At the PBE level, the (100) facet of Li2Ag5 [C2/m, No. 12] (t_film = 9.7 Å) shows a density of states within about 0.2 eV of the Fermi level of 0.308 states/eV per atom.
According to PBE+D3(BJ), the (110) facet of beta-brass (CuZn) (t_film = 8.2 Å) has a density of states within about 0.2 eV of the Fermi level of 0.340 states/eV per atom.
According to RPBE, the (0001) facet of hcp Ag (t_film = 14.1 Å) has a density of states within about 0.2 eV of the Fermi level of 0.285 states/eV per atom.
According to LDA, the (11-20) surface of TiO [P-6m2] (5.6 Å film) has a density of states within about 0.2 eV of the Fermi level of 0.981 states/eV per atom.
At the r2SCAN+rVV10 level, the (110) facet of Hf2Ta3C5 [I4/mmm, No. 139] (t_film = 6.8 Å) shows a density of states within about 0.2 eV of the Fermi level of 0.221 states/eV per atom.
According to PBEsol, the (11-20) surface of MoP [P-6m2] (8.0 Å film) has a density of states within about 0.2 eV of the Fermi level of 0.911 states/eV per atom.
According to r2SCAN, the (100) surface of Mg2Cu2SnSb [Pmn21] (6.5 Å film) has a density of states within about 0.2 eV of the Fermi level of 0.477 states/eV per atom.
At the r2SCAN level, the (111) facet of L12 ScAl3 (t_film = 7.1 Å) shows a density of states within about 0.2 eV of the Fermi level of 0.504 states/eV per atom.
At the PBE level, the (010) facet of Cs4NF [C2/m, No. 12] (t_film = 4.5 Å) (remark: doubtful) shows a density of states within about 0.2 eV of the Fermi level of 0.789 states/eV per atom.
According to r2SCAN, LaYAl6 [P-6m2, No. 187] has a density of states within about 0.2 eV of the Fermi level of 0.303 states/eV per atom.
At the PBEsol level, the (001) facet of MoFe2B4 [Immm, No. 71] (t_film = 6.3 Å) shows a density of states within about 0.2 eV of the Fermi level of 0.569 states/eV per atom, a spin polarisation near the Fermi level of -25.58 % and a largest spin moment on one atom of 1.575 μB.
At the MS2 level, Cu3Au-type TiZn3 shows a density of states within about 0.2 eV of the Fermi level of 0.749 states/eV per atom and a mean Fermi velocity of 3.796 10⁵ m/s.